DD-PBE0 on HSE06 geometries run on bixbyite diindium trioxide (Ia-3), indium vacancy next to indium-site molybdenum, charge +1, spin 1/2, on the In site with 6 O at a mean 2.18 Å and the In site with 6 O at a mean 2.19 Å, about C1 symmetry, nucleus: In with 6 O at 2.13 to 2.22 Å, 4.16 Å from the atom with the most spin (remark: this charge is never the stable one) finished: indium-115 quadrupole coupling constant eQV_zz/h = 166 MHz, Voronoi atomic spin population ρ = 0.000 electrons